Relaxed structures from a DFT study of Mn on B's site in BAs (F-43m)

They can include metastable forms and reference structures, such as a clean host or a free molecule. Learned potentials proposed many of the starting structures, and made any amorphous part.

A periodic cell (As128B127Mn, charge -1, net moment 5 μB), relaxed in HSE06:
256
Lattice="-9.5425 9.5425 9.5425 9.5425 -9.5425 9.5425 9.5425 9.5425 -9.5425" pbc="T T T"
As 8.199 8.199 -8.2
B 9.526 7.105 -7.105
B 7.105 9.526 -7.105
As 8.35 5.925 -5.925
As 5.925 8.35 -5.925
B 4.767 4.767 -4.767
B 7.15 7.151 -4.762
B 9.538 4.745 -4.745
B 4.745 9.538 -4.745
As 3.574 3.574 -3.575
As 8.349 3.563 -3.563
As 13.114 3.582 -3.583
As 5.96 5.96 -3.572
As 10.732 5.962 -3.577
As 3.563 8.35 -3.563
As 8.348 8.348 -3.578
As 5.962 10.732 -3.577
As 3.582 13.114 -3.583
B 4.771 2.382 -2.382
B 9.541 2.377 -2.377
B 14.304 2.392 -2.392
B 2.382 4.771 -2.382
B 7.157 4.767 -2.381
B 11.923 4.775 -2.385
B 4.767 7.157 -2.381
B 9.541 7.157 -2.385
B 2.376 9.542 -2.377
B 7.157 9.541 -2.385
B 4.775 11.924 -2.385
B 2.392 14.304 -2.392
As 3.577 1.19 -1.19
As 8.349 1.189 -1.189
As 13.12 1.194 -1.194
As 1.19 3.577 -1.19
As 5.965 3.58 -1.19
As 10.734 3.577 -1.192
As 3.58 5.965 -1.19
As 8.35 5.965 -1.192
As 1.189 8.349 -1.189
As 5.965 8.35 -1.192
As 3.577 10.734 -1.192
As 1.194 13.12 -1.194
Mn -0.001 0.001 0.001
B 4.773 0 0
B 9.542 0 0
B 14.311 0 0
B 2.437 2.437 0.017
B 7.157 2.385 0.001
B 11.927 2.385 -0.001
B 0 4.773 0
B 4.797 4.797 0.004
B 9.542 4.771 0
B 2.385 7.157 0.001
B 7.165 7.166 0.001
B 0 9.542 0
B 4.771 9.542 0
B 2.385 11.928 -0.001
B 0 14.312 0
As 3.577 -1.19 1.19
As 8.349 -1.189 1.189
As 13.12 -1.194 1.194
As 5.964 1.194 1.194
As 10.735 1.189 1.189
As 15.508 1.19 1.19
As -1.191 3.577 1.19
As 3.617 3.617 1.192
As 8.35 3.577 1.192
As 13.119 3.58 1.19
As 1.194 5.964 1.194
As 5.979 5.979 1.193
As 10.734 5.965 1.192
As -1.189 8.349 1.189
As 3.577 8.35 1.192
As 8.353 8.353 1.193
As 1.189 10.735 1.189
As 5.965 10.734 1.192
As -1.195 13.12 1.194
As 3.58 13.119 1.19
As 1.19 15.508 1.19
As 1.343 1.343 1.343
B 4.771 -2.382 2.382
B 9.541 -2.377 2.377
B 14.304 -2.392 2.392
B 2.437 0.017 2.437
B 7.157 0.001 2.385
B 11.927 -0.001 2.385
B 0.016 2.437 2.437
B 4.78 2.392 2.392
B 9.543 2.377 2.377
B 14.314 2.382 2.382
B -2.382 4.771 2.382
B 2.392 4.78 2.392
B 7.161 4.775 2.385
B 11.927 4.767 2.381
B 0.001 7.157 2.385
B 4.775 7.161 2.385
B 9.543 7.157 2.385
B -2.377 9.542 2.377
B 2.376 9.543 2.377
B 7.157 9.544 2.385
B -0.001 11.928 2.385
B 4.767 11.928 2.381
B -2.392 14.304 2.392
B 2.382 14.314 2.382
As 3.574 -3.575 3.574
As 8.349 -3.563 3.563
As 13.114 -3.583 3.582
As 1.19 -1.19 3.577
As 5.965 -1.19 3.58
As 10.734 -1.192 3.578
As -1.191 1.19 3.577
As 3.617 1.192 3.617
As 8.35 1.192 3.578
As 13.119 1.19 3.58
As -3.575 3.574 3.574
As 1.192 3.617 3.617
As 5.971 3.582 3.582
As 10.735 3.563 3.563
As -1.19 5.965 3.58
As 3.582 5.971 3.582
As 8.352 5.962 3.577
As -3.564 8.35 3.563
As 1.192 8.35 3.578
As 5.962 8.352 3.577
As -1.192 10.734 3.578
As 3.563 10.735 3.563
As -3.583 13.114 3.583
As 1.19 13.119 3.58
B 9.538 -4.745 4.745
B 9.546 4.745 4.745
B -4.745 9.538 4.745
B 4.745 9.546 4.745
B 4.767 -4.767 4.767
B 2.382 -2.382 4.771
B 7.157 -2.381 4.768
B 11.923 -2.385 4.775
B 0 0 4.773
B 4.797 0.004 4.798
B 9.542 0 4.771
B -2.382 2.382 4.771
B 2.391 2.392 4.78
B 7.161 2.385 4.775
B 11.927 2.381 4.768
B -4.768 4.767 4.767
B 0.004 4.798 4.798
B 4.775 4.775 4.775
B -2.382 7.157 4.768
B 2.385 7.161 4.775
B 7.16 7.16 4.771
B 0 9.542 4.771
B -2.386 11.924 4.775
B 2.381 11.928 4.768
As 8.35 -5.925 5.925
As 10.735 5.925 5.925
As -5.926 8.35 5.925
As 5.925 10.735 5.925
As 5.96 -3.572 5.96
As 10.732 -3.577 5.962
As 3.58 -1.19 5.966
As 8.35 -1.192 5.965
As 1.194 1.194 5.964
As 5.979 1.193 5.979
As 10.734 1.192 5.965
As -1.19 3.58 5.965
As 3.582 3.582 5.971
As 8.352 3.577 5.962
As -3.572 5.96 5.96
As 1.192 5.979 5.979
As 5.968 5.968 5.968
As -1.192 8.35 5.965
As 3.577 8.352 5.962
As 8.352 8.352 5.966
As -3.577 10.732 5.962
As 1.192 10.734 5.965
B 9.525 -7.105 7.105
B 9.559 7.105 7.105
B -7.106 9.526 7.105
B 7.105 9.559 7.105
B 7.15 -4.762 7.151
B 4.767 -2.381 7.157
B 9.541 -2.385 7.157
B 2.385 0.001 7.157
B 7.165 0.001 7.166
B 0.001 2.385 7.157
B 4.775 2.385 7.161
B 9.543 2.385 7.157
B -2.382 4.767 7.157
B 2.385 4.775 7.161
B 7.16 4.771 7.16
B -4.762 7.15 7.151
B 0 7.166 7.166
B 4.771 7.16 7.16
B -2.386 9.541 7.157
B 2.385 9.543 7.157
As 8.199 -8.2 8.2
As -8.201 8.2 8.2
As 3.563 -3.563 8.35
As 8.348 -3.578 8.348
As 1.189 -1.189 8.349
As -1.189 1.189 8.349
As -3.564 3.563 8.35
As -5.926 5.925 8.35
As -3.578 8.348 8.348
As 5.925 -5.925 8.35
As 5.965 -1.192 8.351
As 3.577 1.192 8.35
As 8.353 1.193 8.354
As 1.192 3.577 8.35
As 5.962 3.577 8.353
As -1.192 5.965 8.35
As 3.577 5.962 8.352
As 8.352 5.965 8.352
As 1.193 8.353 8.354
As 5.965 8.352 8.352
B 7.105 -7.105 9.526
B 4.745 -4.745 9.538
B 2.376 -2.377 9.542
B 7.157 -2.385 9.541
B 0 0 9.542
B 4.771 0 9.542
B -2.377 2.377 9.542
B 2.376 2.377 9.543
B 7.157 2.385 9.544
B -4.745 4.745 9.538
B 4.745 4.745 9.546
B 0 4.771 9.542
B -7.105 7.105 9.526
B -2.386 7.157 9.541
B 2.385 7.157 9.544
B 7.105 7.105 9.559
As 5.962 -3.577 10.732
As 3.577 -1.192 10.735
As 1.189 1.189 10.736
As 5.965 1.192 10.734
As -1.192 3.577 10.735
As 3.563 3.563 10.735
As 5.925 5.925 10.735
As -3.577 5.962 10.732
As 1.192 5.965 10.734
B 4.775 -2.385 11.924
B 2.385 -0.001 11.928
B -0.001 2.385 11.928
B 4.767 2.381 11.928
B -2.386 4.775 11.924
B 2.381 4.767 11.928
As 3.582 -3.583 13.114
As 1.194 -1.194 13.12
As -1.195 1.194 13.121
As 3.58 1.19 13.119
As -3.583 3.582 13.114
As 1.19 3.58 13.119
B 2.392 -2.392 14.304
B 0 0 14.312
B -2.392 2.392 14.304
B 2.382 2.382 14.314
As 1.19 1.19 15.508

A periodic cell (As128B127Mn, net moment 4 μB), relaxed in DD-r2SCAN (10.7% exact exchange):
256
Lattice="-9.5466 9.5466 9.5466 9.5466 -9.5466 9.5466 9.5466 9.5466 -9.5466" pbc="T T T"
B 7.194 9.512 -7.16
As 8.357 5.964 -5.965
As 5.973 8.344 -5.967
As 10.742 8.349 -5.965
B 9.549 4.774 -4.769
B 14.317 4.773 -4.769
B 7.161 7.155 -4.773
B 11.932 7.157 -4.769
B 4.776 9.537 -4.774
As 3.579 3.582 -3.581
As 8.355 3.584 -3.575
As 13.126 3.58 -3.574
As 5.957 5.966 -3.587
As 10.739 5.967 -3.574
As 3.578 8.348 -3.579
As 8.351 8.355 -3.581
As 5.965 10.741 -3.585
B 4.771 2.39 -2.385
B 9.55 2.391 -2.376
B 2.386 4.773 -2.387
B 7.141 4.774 -2.399
B 11.933 4.773 -2.378
B 4.769 7.158 -2.388
B 9.543 7.163 -2.386
B 2.385 9.529 -2.374
B 7.157 9.549 -2.388
B 4.769 11.937 -2.397
As 3.579 1.202 -1.186
As 8.353 1.194 -1.188
As 1.194 3.58 -1.193
As 5.961 3.581 -1.194
As 10.745 3.585 -1.177
As 3.578 5.966 -1.193
As 8.321 5.97 -1.213
As 13.12 5.961 -1.177
As 1.193 8.345 -1.186
As 5.957 8.359 -1.197
As 3.575 10.742 -1.198
B 11.94 2.345 -0.019
B 2.386 2.39 0.004
B 7.15 2.384 0.001
B 0.003 4.773 0.001
B 4.769 4.774 0.001
B 9.504 4.781 -0.019
B 2.386 7.156 0.005
B 7.145 7.17 -0.001
B 0.004 9.548 0
B 4.766 9.553 -0.002
B 2.385 11.936 -0.004
B 4.77 14.32 -0.004
B 2.387 16.704 -0.004
As 13.292 3.414 1.1
As 10.574 6.133 1.1
As 15.566 1.14 1.194
As 1.195 1.19 1.193
As 5.957 1.186 1.194
As 10.733 1.177 1.197
As -1.187 3.577 1.193
As 3.578 3.581 1.196
As 8.337 3.574 1.197
As 1.194 5.966 1.196
As 5.959 5.97 1.193
As -1.185 8.36 1.194
As 3.577 8.356 1.193
As 8.299 8.407 1.193
As 1.195 10.744 1.192
As 5.945 10.761 1.192
As -1.19 13.129 1.192
As 3.574 13.132 1.191
As 1.198 15.508 1.191
As -1.173 17.879 1.192
B 2.386 -0.004 2.387
B 7.124 -0.035 2.387
B 11.933 -0.011 2.387
B 9.468 2.309 2.389
B 14.397 2.309 2.385
B 0.004 2.383 2.386
B 4.768 2.383 2.387
B -2.376 4.773 2.387
B 2.386 4.773 2.387
B 7.148 4.773 2.387
Mn 11.932 4.773 2.386
B 0.004 7.163 2.387
B 4.768 7.163 2.386
B 9.468 7.237 2.385
B -2.353 9.581 2.387
B 2.386 9.55 2.387
B 7.124 9.581 2.387
B 0.011 11.945 2.387
B 4.76 11.945 2.387
B -2.384 14.32 2.387
B 2.386 14.32 2.387
B 0.011 16.694 2.387
As 5.945 -1.214 3.581
As 10.736 -1.201 3.581
As 8.299 1.14 3.58
As -1.185 1.186 3.579
As 3.577 1.19 3.581
As 13.132 1.177 3.577
As -3.564 3.574 3.577
As 1.194 3.581 3.578
As 5.959 3.577 3.581
As -1.187 5.97 3.581
As 3.578 5.966 3.578
As 8.336 5.972 3.576
As -3.527 8.407 3.58
As 1.195 8.356 3.581
As 5.957 8.36 3.579
As 3.576 10.744 3.582
As -1.173 10.76 3.581
As -3.577 13.129 3.581
As 1.198 13.132 3.582
As 5.961 13.129 3.582
As 3.574 15.508 3.582
As 10.574 3.414 3.674
B 7.152 -2.393 4.776
B 11.932 -2.39 4.773
B 0.004 -0.002 4.774
B 4.766 -0.007 4.776
B 9.536 -0.014 4.775
B 11.925 2.344 4.793
B -2.378 2.383 4.773
B 2.386 2.39 4.769
B 7.145 2.377 4.775
B -4.732 4.781 4.793
B 0.003 4.774 4.773
B 4.769 4.773 4.773
B 9.504 4.765 4.793
B -2.373 7.17 4.775
B 2.386 7.156 4.769
B 7.15 7.163 4.773
B 4.768 9.548 4.774
B -4.764 9.561 4.774
B 0.006 9.553 4.776
B -2.38 11.94 4.776
B 2.387 11.936 4.778
As 5.964 -3.584 5.972
As 10.74 -3.582 5.966
As 3.575 -1.196 5.972
As 8.347 -1.203 5.971
As 1.193 1.202 5.96
As 5.957 1.188 5.971
As 10.735 1.162 5.986
As -1.189 3.581 5.967
As 3.578 3.58 5.966
As 8.321 3.576 5.986
As 13.12 3.585 5.951
As -3.549 5.97 5.986
As 1.194 5.966 5.966
As 5.961 5.965 5.967
As 10.745 5.961 5.951
As 3.579 8.345 5.96
As -5.963 8.384 5.986
As -1.185 8.359 5.971
As 8.353 8.352 5.962
As -3.575 10.749 5.971
As 1.196 10.742 5.972
As 5.967 10.738 5.965
B 7.177 -4.774 7.148
B 2.385 0.018 7.148
B 9.55 7.156 7.15
B 2.387 9.529 7.148
B 9.549 -7.158 7.159
B 4.769 -2.391 7.171
B 9.548 -2.39 7.162
B 7.157 -0.003 7.162
B 0.001 2.39 7.159
B 4.769 2.388 7.162
B 9.543 2.383 7.159
B -2.37 4.774 7.172
B 2.386 4.773 7.16
B 7.141 4.772 7.172
B 11.933 4.773 7.152
B -4.771 7.163 7.159
B 0.003 7.158 7.162
B 4.771 7.156 7.159
B -2.385 9.549 7.162
B 7.162 9.544 7.158
B -7.16 9.564 7.172
B 4.776 11.93 7.161
As 5.997 -5.971 8.334
As 1.189 -1.162 8.334
As -1.2 1.203 8.349
As -3.583 3.584 8.348
As 10.739 3.579 8.347
As -5.967 5.967 8.347
As 8.355 5.963 8.348
As 5.972 8.344 8.349
As 3.583 10.709 8.334
As 8.358 -3.581 8.353
As 5.965 -1.194 8.359
As 3.578 1.199 8.353
As 8.351 1.192 8.355
As 1.193 3.582 8.354
As 5.957 3.58 8.361
As -1.186 5.966 8.361
As 3.579 5.965 8.354
As 1.194 8.348 8.353
As -3.579 8.355 8.355
B 7.174 -7.17 9.546
B 4.815 -4.781 9.528
B 7.168 -2.384 9.547
B 2.378 -2.344 9.527
B -0.011 0.014 9.546
B 4.776 0.009 9.547
B -2.394 2.393 9.545
B 2.385 2.39 9.547
B 7.161 2.391 9.546
B 9.549 4.773 9.543
B -2.389 7.155 9.546
B 2.386 7.156 9.547
B 7.166 7.153 9.545
B -9.541 9.539 9.545
B -4.779 9.545 9.546
B -0.004 9.537 9.547
B 4.782 9.532 9.546
B 0.003 4.773 9.551
B 4.769 4.773 9.551
As 5.982 -3.574 10.744
As 3.585 -1.177 10.744
As 1.189 1.2 10.739
As 5.973 1.202 10.741
As -1.197 3.583 10.739
As 3.578 3.581 10.742
As -3.585 5.964 10.739
As 1.193 5.965 10.742
As 5.969 5.964 10.739
As -5.97 8.349 10.739
As -1.201 8.345 10.741
As 3.582 8.346 10.739
B 4.85 -2.309 11.935
B 2.386 0.011 11.933
B -0.004 2.391 11.933
B 4.776 2.391 11.934
B -2.391 4.773 11.933
B 2.386 4.773 11.933
B -4.786 7.148 11.933
B -0.004 7.155 11.934
B 4.776 7.155 11.933
As 1.187 -1.177 13.123
As -1.201 1.202 13.126
As 3.582 1.2 13.127
As 1.193 3.581 13.125
As -1.197 5.964 13.127
As 3.578 5.965 13.125
As 3.745 -3.415 13.22
B 2.393 -2.345 14.339
B -0.004 0.009 14.319
B -2.389 2.391 14.321
B 2.386 2.39 14.319
B 0.003 4.773 14.316
B 4.769 4.773 14.316
As 1.194 1.198 15.514
As -1.186 3.58 15.506
As 1.196 -1.196 17.895
As -1.185 1.188 17.896

A periodic cell (As128B127Mn, charge -1, net moment 5 μB), relaxed in DD-r2SCAN (10.7% exact exchange):
256
Lattice="-9.5466 9.5466 9.5466 9.5466 -9.5466 9.5466 9.5466 9.5466 -9.5466" pbc="T T T"
As 8.209 8.209 -8.209
B 9.528 7.11 -7.11
B 7.11 9.529 -7.11
As 8.353 5.929 -5.929
As 5.928 8.354 -5.929
B 4.769 4.769 -4.769
B 7.153 7.154 -4.764
B 9.542 4.748 -4.748
B 4.747 9.542 -4.748
As 3.575 3.576 -3.576
As 8.353 3.565 -3.565
As 13.119 3.584 -3.584
As 5.962 5.962 -3.573
As 10.736 5.965 -3.578
As 3.565 8.353 -3.565
As 8.351 8.352 -3.579
As 5.965 10.737 -3.578
As 3.584 13.119 -3.584
B 4.772 2.383 -2.383
B 9.545 2.378 -2.378
B 14.31 2.393 -2.393
B 2.382 4.773 -2.383
B 7.16 4.77 -2.382
B 11.928 4.777 -2.386
B 4.769 7.16 -2.382
B 9.545 7.16 -2.386
B 2.377 9.546 -2.378
B 7.16 9.545 -2.386
B 4.776 11.929 -2.386
B 2.392 14.31 -2.393
As 3.578 1.191 -1.191
As 8.352 1.19 -1.189
As 13.126 1.195 -1.195
As 1.19 3.579 -1.191
As 5.968 3.581 -1.19
As 10.739 3.579 -1.192
As 3.581 5.968 -1.19
As 8.353 5.967 -1.192
As 1.189 8.353 -1.189
As 5.967 8.354 -1.192
As 3.579 10.739 -1.192
As 1.194 13.126 -1.195
Mn 0 0 0
B 4.775 0 0
B 9.546 0 0
B 14.317 0 0
B 2.436 2.437 0.018
B 7.16 2.386 0.001
B 11.932 2.386 -0.001
B -0.001 4.775 0
B 4.798 4.799 0.005
B 9.546 4.773 0
B 2.386 7.16 0.001
B 7.168 7.169 0.001
B -0.001 9.547 0
B 4.773 9.547 0
B 2.386 11.933 -0.001
B -0.001 14.318 0
As 3.578 -1.191 1.191
As 8.352 -1.19 1.19
As 13.126 -1.195 1.195
As 5.967 1.195 1.195
As 10.74 1.19 1.19
As 15.514 1.191 1.191
As -1.191 3.579 1.191
As 3.617 3.618 1.193
As 8.353 3.579 1.193
As 13.125 3.581 1.191
As 1.194 5.967 1.195
As 5.981 5.981 1.193
As 10.739 5.967 1.193
As -1.19 8.353 1.19
As 3.579 8.354 1.193
As 8.356 8.357 1.194
As 1.189 10.74 1.19
As 5.967 10.739 1.193
As -1.195 13.126 1.195
As 3.581 13.125 1.191
As 1.19 15.515 1.191
As 1.337 1.338 1.338
B 4.772 -2.383 2.383
B 9.545 -2.378 2.378
B 14.31 -2.393 2.393
B 2.436 0.018 2.437
B 7.16 0.001 2.387
B 11.932 -0.001 2.387
B 0.017 2.437 2.437
B 4.782 2.393 2.393
B 9.547 2.378 2.378
B 14.32 2.383 2.383
B -2.384 4.773 2.383
B 2.393 4.783 2.393
B 7.164 4.777 2.387
B 11.932 4.769 2.382
B 0.001 7.16 2.387
B 4.776 7.164 2.387
B 9.547 7.16 2.386
B -2.379 9.546 2.378
B 2.377 9.548 2.378
B 7.16 9.548 2.387
B -0.002 11.933 2.387
B 4.769 11.933 2.382
B -2.394 14.31 2.393
B 2.382 14.32 2.383
As 3.575 -3.576 3.576
As 8.353 -3.565 3.565
As 13.119 -3.584 3.584
As 1.19 -1.191 3.579
As 5.968 -1.19 3.582
As 10.739 -1.193 3.579
As -1.191 1.191 3.579
As 3.617 1.193 3.618
As 8.354 1.193 3.579
As 13.125 1.19 3.582
As -3.577 3.576 3.576
As 1.192 3.618 3.618
As 5.973 3.584 3.584
As 10.739 3.565 3.565
As -1.191 5.968 3.582
As 3.584 5.974 3.584
As 8.356 5.965 3.579
As -3.566 8.353 3.565
As 1.192 8.354 3.579
As 5.965 8.356 3.579
As -1.193 10.739 3.579
As 3.565 10.74 3.565
As -3.585 13.12 3.584
As 1.19 13.125 3.582
B 9.542 -4.748 4.748
B 9.55 4.748 4.748
B -4.748 9.542 4.748
B 4.747 9.551 4.748
B 4.769 -4.769 4.769
B 2.382 -2.383 4.773
B 7.16 -2.382 4.77
B 11.928 -2.386 4.777
B -0.001 0 4.776
B 4.798 0.004 4.799
B 9.546 0 4.774
B -2.384 2.383 4.773
B 2.393 2.393 4.783
B 7.164 2.386 4.777
B 11.932 2.382 4.77
B -4.77 4.769 4.769
B 0.004 4.799 4.799
B 4.777 4.777 4.778
B -2.383 7.16 4.77
B 2.386 7.164 4.777
B 7.163 7.164 4.774
B -0.001 9.547 4.774
B -2.387 11.929 4.777
B 2.382 11.933 4.77
As 8.353 -5.929 5.929
As 10.739 5.929 5.929
As -5.929 8.354 5.929
As 5.928 10.74 5.929
As 5.962 -3.573 5.963
As 10.736 -3.579 5.965
As 3.581 -1.19 5.968
As 8.353 -1.193 5.968
As 1.194 1.195 5.967
As 5.981 1.193 5.982
As 10.739 1.192 5.968
As -1.191 3.582 5.968
As 3.584 3.584 5.974
As 8.356 3.578 5.965
As -3.574 5.962 5.963
As 1.193 5.981 5.982
As 5.97 5.971 5.971
As -1.193 8.354 5.968
As 3.578 8.356 5.965
As 8.355 8.356 5.968
As -3.579 10.737 5.965
As 1.192 10.739 5.968
B 9.528 -7.11 7.11
B 9.564 7.11 7.11
B -7.111 9.529 7.11
B 7.11 9.565 7.11
B 7.153 -4.764 7.154
B 4.769 -2.382 7.16
B 9.545 -2.386 7.161
B 2.386 0.001 7.161
B 7.168 0.001 7.169
B 0.001 2.386 7.161
B 4.777 2.386 7.165
B 9.547 2.386 7.161
B -2.383 4.77 7.161
B 2.386 4.777 7.165
B 7.163 4.774 7.164
B -4.764 7.153 7.154
B 0 7.169 7.169
B 4.773 7.164 7.164
B -2.387 9.545 7.16
B 2.386 9.548 7.161
As 8.209 -8.209 8.209
As -8.21 8.209 8.209
As 5.928 -5.929 8.354
As 3.565 -3.565 8.354
As 8.351 -3.58 8.352
As 1.189 -1.19 8.353
As 5.967 -1.193 8.354
As -1.19 1.19 8.353
As 3.579 1.193 8.354
As 8.356 1.194 8.357
As -3.566 3.565 8.354
As 1.192 3.579 8.354
As 5.965 3.579 8.356
As -5.929 5.929 8.354
As -1.193 5.967 8.354
As 3.578 5.965 8.357
As 8.355 5.968 8.356
As -3.58 8.352 8.352
As 1.193 8.357 8.357
As 5.967 8.356 8.356
B 7.11 -7.11 9.529
B 4.747 -4.748 9.542
B 2.377 -2.378 9.546
B 7.16 -2.386 9.546
B -0.001 0 9.547
B 4.773 0 9.547
B -2.379 2.378 9.546
B 2.377 2.378 9.548
B 7.16 2.386 9.548
B -4.748 4.748 9.543
B -0.001 4.773 9.547
B -7.111 7.11 9.529
B -2.387 7.16 9.546
B 2.386 7.16 9.548
B 4.747 4.748 9.551
B 7.11 7.11 9.565
As 5.964 -3.579 10.737
As 3.578 -1.193 10.739
As 1.189 1.19 10.74
As 5.967 1.193 10.739
As -1.193 3.579 10.739
As 3.565 3.565 10.74
As 5.928 5.929 10.74
As -3.579 5.965 10.737
As 1.192 5.967 10.739
B 4.776 -2.386 11.929
B 2.386 -0.001 11.933
B -0.002 2.386 11.933
B 4.769 2.382 11.933
B -2.387 4.777 11.929
B 2.382 4.769 11.933
As 3.584 -3.584 13.12
As 1.194 -1.195 13.126
As -1.195 1.195 13.126
As 3.581 1.19 13.125
As -3.585 3.584 13.12
As 1.19 3.581 13.125
B 2.392 -2.393 14.311
B -0.001 0 14.318
B -2.394 2.393 14.311
B 2.382 2.383 14.321
As 1.19 1.191 15.515
